Calculated properties

With r2SCAN, we obtain for orthorhombic YTiNO2 [I212121] a volume of 11.5 Å³/atom.